Computed values

- low-cristobalite SiO2(101) (single-silanol coverage: 4.9 nm⁻²), band of the O-H stretch of weakly hydrogen-bonded OH bonded to Si (one mode per cell) at the reacting site after the step O-HfCl3* + MeNH2 → O-HfCl2(NHMe)* + HCl (earlier: HfCl4 binds at O-H and loses Cl as HCl), 1.6 nm² cell: rev-vdW-DF2 (remark: not checked against measurements; the product may have lower forms) out-of-plane IR intensity per cell 71 km/mol
- AlSb (aluminum antimonide) (F-43m, cubic), in tension along [111], other stresses relaxed: r2SCAN meta-GGA length of the most stretched Al–Sb bond at 12.5% tensile strain 2.935 Å, length of the most stretched Al–Sb bond at 15% tensile strain 3.016 Å, length of the most stretched Al–Sb bond at 17.5% tensile strain 3.112 Å, length of the most stretched Al–Sb bond at 20% tensile strain 3.220 Å
- perovskite SrZrO3 supercell of 8 formula units with 1 Zr replaced by Al and another 1 by Ta, lowest arrangement found, stress-free, space group P-1: r²SCAN+rVV10 (remark: not checked against measurements) mean Sr–X distance (X = bonded atom) 2.706 Å, shortest Sr bond length 2.484 Å, effective co-ordination number of strontium 8.8, maximum Sr displacement from the ideal position 0.18 Å, mean Zr–X distance (X = bonded atom) 2.086 Å, shortest Zr bond length 2.060 Å
- Co(CH2CHCH2)(CO)3* → Co(CH2CHCH2)(CO)2* + CO* on CoSi2(111) with Si termination and a CH3 precoverage of 5.4 per nm², 1.49 nm² cell: optB88-vdW//rev-vdW-DF2 (remark: the same calculation in rev-vdW-DF2 missed its lab check on clean surfaces' barriers; the surface itself rearranges; only an estimate, as no saddle converged) barrier height from the adsorbed reactant to the transition state 1.12 eV
- the reaction CH2CN* → CHCN* + H* on Hf/N-terminated HfN(100): harmonic transition-state theory on optB88-vdW//rev-vdW-DF2 (remark: the same calculation in rev-vdW-DF2 missed its lab check on barriers) 200 °C forward rate constant, log10(k/s⁻¹) 1.6, 300 °C forward rate constant, log10(k/s⁻¹) 3.6, 400 °C forward rate constant, log10(k/s⁻¹) 5.0, log₁₀(k_−1/s⁻¹), reverse step, per site with θ = 1 for each reacting adsorbate, T = 300 °C 2.3
- B2H6 on fluorinated bixbyite Y2O3(111) (3.1 bridging F/nm²), coverage 0.52 per nm², intact: rev-vdW-DF2//r²SCAN+rVV10 (remark: not checked against measurements; at best metastable, as a reacted form is lower in r2SCAN+rVV10) ΔE_ads (negative means binding) -0.45 eV
- interstitial Ca atom in phosphosilicate glass with P/Si ratio 1/8, charge 0, mean over cells: r2SCAN meta-GGA (remark: not checked against measurements; the glass is a bond-switching model; a saddle is unconfirmed; a lower path may be missing) barrier to diffuse 10 Å from its lowest-energy site 2.60 eV
- baddeleyite-type hafnium dioxide, complex formed by a substitutional tantalum impurity at the hafnium site and a substitutional yttrium impurity at the hafnium site (TaHf–YHf), charge -1, spin 1/2, about C1 symmetry, nucleus: Hf with 7 O at 2.01 to 2.28 Å, 3.4 Å from the atom with the most spin: DD-PBE0 on HSE06 geometries site spin magnetisation (Voronoi-cell integration) 0.010 electrons
- HCOOH* → COOH* + H* step on ruthenium(0001) carrying 1.9 preadsorbed 1,3-cyclohexadiene (chd) molecules per nm², 1.59 nm² cell, chd: 1,3-cyclohexadiene: rev-vdW-DF2 (remark: not checked against measurements) reaction energy E_rxn, non-interacting separate adsorbates -0.75 eV
- GaAs (gallium(III) arsenide) (F-43m, cubic), ordered substitutional alloy with Mn occupying 1/8 of the Ga sites, neutral Ga7MnAs8 cell of symmetry F-43m: DFT (PBEsol) average lattice parameter a referred to the host unit cell 5.654 Å
- ligand-exchange pathway from RuH(O)F3 + SiH4 to RuH2(O)F2 + SiH3F in the gas phase: r²SCAN-D4//ωB97X-D3(BJ) (remark: not checked against measurements; a species has a lower, rearranged form) enthalpy barrier at 298 K with respect to the free reactants on the singlet potential energy surface 45.6 kJ mol⁻¹
- distorted, bare (100) slab of cubic TaN, surface Ta atom (bonded to 5 N, and to C of the adsorbate; 0.4 Å below the adsorbate-free surface's top heavy atom; one of 2 alike) beside reacted CF3 (split into CF2 (on Ta) and F (on Ta)), coverage 0.65 per nm²: PBEsol ΔSCF on r²SCAN+rVV10 geometries (remark: its lab check passed, but had no case like this; the thin slab distorts; the surface is metastable, as it has a lower form; the slab is probably too thin, so it may be 0.4 eV off; other products may be lower) tantalum 4f7/2 core-electron binding energy shift (ΔCEBE) from the same level in the substrate -0.54 eV
- reaction H2O + In(OH)2(NHInCl2(H2O))(H2O) → In(OH)2(NH2)(H2O) + InCl2(OH)(H2O) in water, undissociated molecules at 1 mol/L in pure water, no explicit solvent: DLPNO-CCSD(T)/CBS//B3LYP-D4 plus ωB97M-V/SMD solvation (remark: checked against only a few measurements) reaction Gibbs energy ΔrG at 25 °C 9.5 kJ mol⁻¹
- rutile stannic oxide, complex formed by a substitutional antimony impurity at the tin site and a tin vacancy (SbSn–VSn), charge -2, spin 1/2, about C1 symmetry, nucleus: Sb with 6 O at 1.88 to 2.07 Å, part of the defect, 5.11 Å from the atom with the most spin: HSE06 hybrid DFT (remark: not fully relaxed; the isotropic part lacks core polarization) ¹²¹Sb HFC tensor principal value closest to zero -0.51 MHz, A(¹²¹Sb) principal value (second largest in magnitude) -0.93 MHz, largest-magnitude principal value of the ¹²¹Sb hyperfine tensor -1.00 MHz
- interstitial O near the interface of amorphous HfO2 on monolayer WS2, 0.3 Å into the monolayer WS2 from interface 1, bonded to 3 Hf at charge +1, bonded to 3 Hf at charge -2: HSE06+D3(BJ) (remark: one site in one model; a metastable level; its depth differs with its charge; this method missed its lab check; includes rebonding) frozen-geometry -1 → -2 transition level above the valence-band top of monolayer WS2 1.82 eV, ionic relaxation energy in charge state -2 after a vertical transition from charge state -1 1.59 eV, total mass-weighted displacement, -1/-2 8.5 amu^½ Å
- short-circuited capacitor of tetragonal P4mm BaTiO3 (001) between a SrO-terminated SrRuO3(001) bottom electrode and an Au(001) top electrode, 17 cation planes thick, ending in TiO2, cubic perovskite SrRuO3 and fcc Au strained to fit the film, abrupt single-domain model, polarized away from the top interface: r²SCAN+rVV10 (remark: not checked against measurements; a band edge is near the Fermi level in r2SCAN+rVV10, so carriers may spill into the film) out-of-plane polarisation P⊥ (film-centre structure, zero field) 33.4 μC cm⁻²